Relaxed structures from a DFT study of atomic F adsorbed on Si-terminated PtSi(011) (axes b < a < c) precovered with 5.7 F per nm²

They can include metastable forms and reference structures, such as a clean host or a free molecule. Learned potentials proposed many of the starting structures, and made any amorphous part.

A slab (F10Pt48Si48), relaxed in rev-vdW-DF2 with the first 48 atoms held:
106
Lattice="13.2958 0 0 -5.9615 11.8844 0 0 0 22.5" pbc="T T F"
Si 6.135 1.099 6
Si 12.101 1.52 6
Si 1.321 4.07 6
Si 7.286 4.491 6
Si -3.494 7.041 6
Si 2.472 7.462 6
Si 4.988 10.012 6
Si -2.342 10.433 6
Pt 3.877 0.831 6.859
Pt 8.06 2.352 6.859
Pt -0.938 3.802 6.859
Pt 3.245 5.323 6.859
Pt 7.544 6.773 6.859
Pt -1.569 8.294 6.859
Pt 2.729 9.744 6.859
Pt 6.912 11.265 6.859
Pt 10.164 0.376 7.21
Pt 1.167 1.826 7.21
Pt 5.35 3.347 7.21
Pt 9.648 4.797 7.21
Pt 0.535 6.318 7.21
Pt 4.834 7.768 7.21
Pt -4.279 9.289 7.21
Pt 0.019 10.739 7.21
Si 7.906 0.108 8.069
Si 10.422 2.658 8.069
Si 3.091 3.079 8.069
Si 5.607 5.629 8.069
Si -1.723 6.051 8.069
Si 0.793 8.601 8.069
Si 6.758 9.022 8.069
Si -4.021 11.572 8.069
Si 4.608 0.151 9.099
Si 7.124 2.701 9.099
Si -0.206 3.122 9.099
Si 2.31 5.672 9.099
Si 8.275 6.093 9.099
Si -2.505 8.643 9.099
Si 3.461 9.065 9.099
Si 5.977 11.615 9.099
Pt 0.567 0.984 9.958
Pt 4.866 2.433 9.958
Pt 9.049 3.955 9.958
Pt 0.051 5.405 9.958
Pt 4.234 6.926 9.958
Pt 8.533 8.376 9.958
Pt -0.58 9.897 9.958
Pt 3.719 11.347 9.958
Pt 6.929 0.443 10.233
Pt 2.118 3.427 10.238
Pt -2.683 6.407 10.218
Pt 1.558 7.89 10.246
Pt 5.796 9.37 10.213
Pt 11.174 1.972 10.322
Pt 6.374 4.939 10.315
Pt -3.265 10.865 10.265
Si 2.845 1.289 11.079
Si 8.9 1.694 11.078
Si 4.094 4.68 11.082
Si 6.469 7.235 11.131
Si -0.687 7.574 11.065
Si 1.706 10.186 11.067
Si 7.782 10.547 11.062
Si -2.018 4.277 11.154
Si -0.472 1.175 12.242
Si 5.505 1.545 12.269
Si 0.649 4.537 12.287
Si 9.139 7.532 12.297
Si -1.64 10.087 12.281
Si 4.359 10.492 12.28
Si 8.124 4.103 12.377
Si 3.293 7.061 12.514
Pt 10.454 0.901 13.011
Pt 1.506 2.312 13.039
Pt 5.634 3.862 12.968
Pt 10.035 5.416 12.97
Pt 0.839 6.857 13.039
Pt 5.213 8.375 12.956
Pt 0.362 11.228 13.027
Pt 7.738 1.839 13.087
Pt 2.895 4.798 13.086
Pt -1.81 7.832 13.138
Pt 2.403 9.281 13.146
Pt -3.979 9.82 13.066
Pt 6.684 10.796 13.136
Pt 3.551 0.377 13.158
Pt -1.257 3.358 13.232
Pt 7.215 6.311 13.201
Si 3.755 2.723 14.035
Si 2.597 11.622 14.045
Si 1.289 0.098 14.091
Si -1.102 5.639 14.103
Si 7.363 8.577 14.101
Si 0.142 9.008 14.07
Si 6.098 5.152 14.942
Si 10.853 2.245 14.965
F 3.957 2.591 15.623
F 2.787 11.484 15.634
F 1.056 0.218 15.669
F 9.609 2.911 15.708
F -0.911 5.629 15.697
F 4.867 5.797 15.726
F 7.545 8.56 15.696
F -0.091 9.129 15.651
F 11.64 1.481 16.121
F 6.908 4.363 16.064

A slab (F9Pt48Si48), relaxed in rev-vdW-DF2 with the first 48 atoms held:
105
Lattice="13.2958 0 0 -5.9615 11.8844 0 0 0 22.5" pbc="T T F"
Si 6.135 1.099 6
Si 12.101 1.52 6
Si 1.321 4.07 6
Si 7.286 4.491 6
Si -3.494 7.041 6
Si 2.472 7.462 6
Si 4.988 10.012 6
Si -2.342 10.433 6
Pt 3.877 0.831 6.859
Pt 8.06 2.352 6.859
Pt -0.938 3.802 6.859
Pt 3.245 5.323 6.859
Pt 7.544 6.773 6.859
Pt -1.569 8.294 6.859
Pt 2.729 9.744 6.859
Pt 6.912 11.265 6.859
Pt 10.164 0.376 7.21
Pt 1.167 1.826 7.21
Pt 5.35 3.347 7.21
Pt 9.648 4.797 7.21
Pt 0.535 6.318 7.21
Pt 4.834 7.768 7.21
Pt -4.279 9.289 7.21
Pt 0.019 10.739 7.21
Si 7.906 0.108 8.069
Si 10.422 2.658 8.069
Si 3.091 3.079 8.069
Si 5.607 5.629 8.069
Si -1.723 6.051 8.069
Si 0.793 8.601 8.069
Si 6.758 9.022 8.069
Si -4.021 11.572 8.069
Si 4.608 0.151 9.099
Si 7.124 2.701 9.099
Si -0.206 3.122 9.099
Si 2.31 5.672 9.099
Si 8.275 6.093 9.099
Si -2.505 8.643 9.099
Si 3.461 9.065 9.099
Si 5.977 11.615 9.099
Pt 0.567 0.984 9.958
Pt 4.866 2.433 9.958
Pt 9.049 3.955 9.958
Pt 0.051 5.405 9.958
Pt 4.234 6.926 9.958
Pt 8.533 8.376 9.958
Pt -0.58 9.897 9.958
Pt 3.719 11.347 9.958
Pt 6.933 0.458 10.241
Pt -2.681 6.409 10.22
Pt 11.171 1.975 10.321
Pt 2.123 3.439 10.268
Pt 6.376 4.918 10.253
Pt 1.547 7.899 10.268
Pt 5.788 9.367 10.261
Pt -3.264 10.866 10.268
Si 2.849 1.294 11.079
Si 8.899 1.705 11.091
Si 4.132 4.614 11.066
Si 6.526 7.219 11.064
Si -0.697 7.576 11.078
Si 1.7 10.207 11.083
Si 7.785 10.556 11.066
Si -2.015 4.279 11.152
Si -0.457 1.192 12.248
Si 5.503 1.597 12.281
Si 0.673 4.564 12.293
Si 3.183 7.128 12.288
Si 9.176 7.572 12.292
Si -1.615 10.109 12.282
Si 4.37 10.481 12.277
Si 8.128 4.12 12.482
Pt 10.463 0.905 13.008
Pt 5.675 3.923 13.038
Pt 10.042 5.445 12.97
Pt 5.191 8.294 13.049
Pt 0.37 11.258 13.047
Pt 7.736 1.856 13.109
Pt 1.528 2.357 13.058
Pt 2.992 4.841 13.141
Pt 7.22 6.331 13.148
Pt 0.841 6.862 13.075
Pt -3.958 9.867 13.069
Pt 6.673 10.784 13.143
Pt 3.557 0.402 13.164
Pt -1.242 3.376 13.232
Pt -1.793 7.855 13.162
Pt 2.413 9.311 13.168
Si 1.291 0.131 14.097
Si 3.789 2.705 14.085
Si -1.108 5.65 14.124
Si 4.955 6.059 14.075
Si 7.44 8.624 14.087
Si 0.151 9.037 14.103
Si 2.605 11.654 14.061
Si 10.873 2.251 14.963
F 2.813 11.509 15.647
F 1.05 0.242 15.674
F 4.014 2.551 15.664
F 9.63 2.921 15.709
F -0.92 5.627 15.719
F 4.717 6.17 15.656
F 7.655 8.474 15.668
F -0.101 9.183 15.679
F 11.655 1.484 16.119
